Computed values

Crystal	Case	Method	Remark	Ga 2p core-level binding energy shift relative to the Ga average in the defect-free film [eV]
a-GaZnO (Ga:Zn = 5:1)	Ga atom (neighbours O at 1.82, 1.84, 1.89 and 1.90 Å; nearest metal Ga at 3.06 Å; 2.35 Å from the defect) at interstitial H (charge +1; as a hydroxyl; nearest metals Ga at 2.4 Å, Ga at 2.5 Å, Ga at 2.7 Å, Ga at 3.1 Å and Ga at 3.4 Å)	r2SCAN ΔSCF	not checked against measurements; a learned potential made the glass; includes a lasting rearrangement of the glass; without the cell's charged background, about 0.2 eV higher per unit of positive charge	0.59